According to PBEsol, diffusion of the pair of substitutional Ti and a vacancy on Al sites along the Σ3 (112)[1-10] symmetric tilt grain boundary in L12 Al3Sc (remark: not checked against measurements; not relaxed in its magnetic state) has a segregation energy referenced to the identical defect in bulk Al3Sc (negative values favor segregation) of -1.41 eV.
At the PBEsol level, diffusion of the pair of substitutional Cl and a vacancy on Al sites along the coincidence interface of Al3Sc(111) with Ta-terminated WC-type TaN(0001) (coincidence-site match of 1:4 surface cells, θ = 0°, TaN strain -1.6%, -1.6%) (remark: the same calculation in r2SCAN missed its lab check; an idealized interface) shows a segregation energy referenced to the identical defect in bulk Al3Sc (negative values favor segregation) of 0.09 eV.
At the r²SCAN+rVV10 level, diffusion of the pair of substitutional S and a vacancy on Al sites along the coincidence interface of Al3Sc(111) with two sheets of graphene (matched at 3:16 surface cells, rotated by 30°, graphene strained by 1.8% and 1.8%) (remark: the same calculation in r2SCAN missed its lab check; an idealized interface) shows a segregation energy referenced to the identical defect in bulk Al3Sc (negative values favor segregation) of -2.19 eV.
According to RPBE, diffusion of the Sc self-interstitial along the coincidence interface of Al3Sc(111) with N-terminated wurtzite AlN(000-1) (coincidence-site match of 4:13 surface cells, θ = 13.9°, AlN strain 3.2%, 3.2%) (remark: the same calculation in r2SCAN missed its lab check; an idealized interface; the defect's lowest form includes an antisite, and might come apart) has a segregation energy referenced to the identical defect in bulk Al3Sc (negative values favor segregation) of -3.69 eV.
According to PBEsol, diffusion of the interstitial N along the coincidence interface of Al3Sc(111) with Ti(0001) (1:4 interface supercell, azimuthal rotation 0°, misfit strain of -1.6% and -1.6% taken up by Ti) (remark: the same calculation in r2SCAN missed its lab check; an idealized interface; the defect probably lies lower away from the interface) has a segregation energy referenced to the identical defect in bulk Al3Sc (negative values favor segregation) of -1.66 eV.